Calculated properties

* In9Al2GaSe12 (space group P31m): vdW-DF2 (remark: doubtful: it includes the strain energy of another functional's geometry) In₃GaSe₄–In₃AlSe₄ mixing energy (P3m1 endmembers as reference) -3.339 meV per atom